Computed values

OFR2 predicts that a B-on-C substitution (site 4 of 4) in C7 Hf3 Ta4 [R-3m] (B doping level: 14.3%) has a density of electronic states g(E) within roughly 0.4 eV on either side of the Fermi level of 0.256 states/eV per atom.